compound & symmetry & system & functional & remark & result & lab value \\
\hline
Zr3Si5Ge8 & Pmm2 & - & PW91 & - & N(E) within ~0.4 eV of E_F 0.535 states/eV per atom & - \\
ordered PtS0.5Se1.5 & #2 & - & PW91 & - & N(E) within ~0.4 eV of E_F 0.223 states/eV per atom & - \\
Mn-Fe-Ni compound MnFeNi2 & #47 & +2% biaxial strain in the (001) plane & DFT-PBEsol & - & N(E) within ~0.4 eV of E_F 0.960 states/eV per atom; maximum site-projected spin moment 2.843 μ_B; total energy per atom referenced to zero strain 10.90 meV atom⁻¹; mean in-plane stress (negative in compression) 8.078 GPa & - \\
NbTiO4 & P21/c & - & SCAN & - & N(E) within ~0.4 eV of E_F 0.387 states/eV per atom; spin polarization around the Fermi energy 64.87 %; maximum site-projected spin moment 0.471 μ_B & - \\
W3MoSi8 & C2/m & - & DFT-PBE & - & N(E) within ~0.4 eV of E_F 0.125 states/eV per atom & - \\
Ca3HgCu2O6 (calcium mercury copper oxide) & #10 & - & PBE+D3(BJ) & - & N(E) within ~0.4 eV of E_F 0.144 states/eV per atom & - \\
Pd6Ge2Si & #189 & P-62m order with 42% unlike pairs & DFT-PBE & - & N(E) within ~0.4 eV of E_F 0.234 states/eV per atom; energy measured from that of the P-62m ordering with an unlike-pair fraction of 50% 30.65 meV atom⁻¹ & - \\
Ta4NbVN6 (tantalum niobium vanadium nitride) & #174 & at 2.5 GPa & AM05 & - & N(E) within ~0.4 eV of E_F 0.202 states/eV per atom & - \\
Sr3Ru2SnO9 (strontium ruthenium tin oxide) & #65 & +1.5% biaxial strain in the (001) plane & DFT-PBEsol & - & N(E) within ~0.4 eV of E_F 0.382 states/eV per atom; spin polarization around the Fermi energy -11.68 %; maximum site-projected spin moment 1.282 μ_B & - \\
Co-Ag-Al compound CoAg4Al7 & #10 & at 4 GPa & WC & - & N(E) within ~0.4 eV of E_F 0.399 states/eV per atom & - \\
Pt-Ni compound Pt3Ni4 & #8 & no spin & DFT (LDA) & doubtful & N(E) within ~0.4 eV of E_F 1.882 states/eV per atom & - \\
MoV3O8 & Cm & at 3 GPa & DFT (LDA) & - & N(E) within ~0.4 eV of E_F 0.423 states/eV per atom & - \\
Eu-Bi compound EuBi3 & #123 & on the lattice of EuSn3 & DFT-r2SCAN & - & N(E) within ~0.4 eV of E_F 0.721 states/eV per atom; maximum site-projected spin moment 6.844 μ_B & - \\
elemental gallium & - & 2D sheet & WC & - & N(E) within ~0.4 eV of E_F 0.400 states/eV per atom & - \\
Si8C7Ge & #6 & - & PBE+D3(BJ) & - & N(E) within ~0.4 eV of E_F 0.086 states/eV per atom & - \\
titanium & #225 & - & DFT-PBE & - & N(E) within ~0.4 eV of E_F 1.708 states/eV per atom; highest Γ-point phonon frequency of the simulation cell 218.9 cm^-1 & - \\
Nb2WVO8 (niobium tungsten vanadium oxide) & #47 & - & DFT-r2SCAN & - & N(E) within ~0.4 eV of E_F 0.381 states/eV per atom; spin polarization around the Fermi energy 35.02 %; maximum site-projected spin moment 1.900 μ_B & - \\
Ba2MnCdO4 (barium manganese cadmium oxide) & #123 & -1.2% biaxial strain in the (001) plane & DFT-PBEsol & - & N(E) within ~0.4 eV of E_F 0.132 states/eV per atom; maximum site-projected spin moment 2.279 μ_B; mean in-plane stress (negative in compression) -2.433 GPa & - \\
Ta2VNb3C6 (tantalum vanadium niobium carbide) & #12 & +2.25% biaxial strain in the (100) plane & rSCAN & - & N(E) within ~0.4 eV of E_F 0.403 states/eV per atom & - \\
NbWTe4 (niobium tungsten telluride) & #31 & +2.4% biaxial strain in the (100) plane & DFT-PBE & - & N(E) within ~0.4 eV of E_F 0.391 states/eV per atom & - \\
Co-Ga compound CoGa3 & #136 & -1% uniaxial strain along [001] & DFT-PBEsol & doubtful: the average over energy may be far from the value at the Fermi level itself, and can even change the other way & N(E) within ~0.4 eV of E_F 0.334 states/eV per atom & - \\
manganese copper nitride & #115 & - & DFT-r2SCAN & - & N(E) within ~0.4 eV of E_F 0.500 states/eV per atom; maximum site-projected spin moment 3.486 μ_B & Mn3CuN (tetragonal, P4/mmm): ordered moment 2.85 μB (for Mn, Mn I and II sites, approximate) \\
Nb3HfO8 (niobium hafnium oxide) & #21 & on the lattice of Nb3VO8 & DFT-PBEsol & - & N(E) within ~0.4 eV of E_F 0.304 states/eV per atom & - \\
Ca-Au compound Ca3Au8 & #229 & at 1.5 GPa & DFT-r2SCAN & - & N(E) within ~0.4 eV of E_F 0.383 states/eV per atom & - \\